First-principles data

1. BaOsTeO6 in P312, neutral native Ba interstitial, 27-atom cell: rSCAN total magnetic moment per cell 4 μ_B, maximum local spin moment 1.475 μ_B
2. thiodithiazyl dichloride (N2S3Cl2) in P2_1, two-dimensional crystal, 3 layers: HSE06+D3 (remark: doubtful) EA 4.06 eV
3. BiSb3Si6S18 in P3: GGA-PBEsol electron effective mass m* 0.74 mₑ
4. Ti2CAs in P6_3/mmc, Al atom occupying an As lattice site, 12.5% Al: r²SCAN lattice parameter a 3.168 Å, c-axis length 12.24 Å, mean dopant–neighbour distance over the 6 closest atoms 2.715 Å, relative variation of the volume per atom 0.283 %
5. ScAuOSe in P21, neutral Au vacancy (2-fold site), 32-atom cell: HSE (remark: doubtful) calculated largest energy gap near the Fermi level 1.255 eV, total magnetic moment per cell 1 μ_B
6. CsPdBr3 in C2/m, (010) facet, 5.4 Å film: rev-vdW-DF2 (remark: doubtful: it includes the strain energy of another functional's geometry) surface energy per unit area 0.13 J m⁻²
7. Sc5IrNi4 in P4/mmm: vdW-DF3-opt2 calculated energy gap 0.00 eV
8. Mg4Cu2Zn in R-3m: PET-OMAD-S (machine-learned potential) elastic stiffness coefficient c44 21.62 GPa, Hill-averaged Poisson ratio 0.331, longitudinal acoustic velocity (polycrystalline average) 4.564 km/s, isotropic aggregate VS 2.294 km/s, Debye characteristic temperature from elastic data 296.0 K
9. Ga2Al2P3Sb in Pm, Hg substituting for Ga (next to 3 P and 1 Sb), 1 in 8: SCAN (remark: doubtful: it includes the strain energy of another functional's geometry) substitution energy E_sub 1.42 eV
10. Na3Sr2CaSb2Bi in Amm2: HSE electron effective mass m* 0.14 mₑ
11. CuAl2-type diiron boride, (101) facet, 4.8 Å film: PET-OMat-S (machine-learned potential) surface energy per unit area 2.74 J m⁻²
12. YSc6N7 in Immm, As substituting for N (site 4 of 4), 1 in 14: GGA-PBEsol substitution energy E_sub 3.98 eV
13. SnGa4S7 in Pc: BEEF-vdW enthalpy of formation -0.73 eV per atom
14. magnesium orthovanadate (Mg3V2O8) in Cmce, Pt atom occupying a Mg lattice site (site 1 of 2), 1 in 6: GGA-PBEsol lattice parameter a 6.164 Å, lattice constant b 11.51 Å, c-axis length 8.234 Å, mean dopant–neighbour distance over the 6 closest atoms 2.133 Å, relative variation of the volume per atom 1.951 %
15. Cr23C6 in Fm-3m, Al atom occupying a Cr lattice site (4-fold site), 1 in 23: SCAN (remark: doubtful: it includes the strain energy of another functional's geometry) substitution energy E_sub -0.02 eV
16. ordered Zr2CTe0.5Se0.5 in P-6m2, (11-20) facet, 5.2 Å film: HSE E_vac − EF 3.67 eV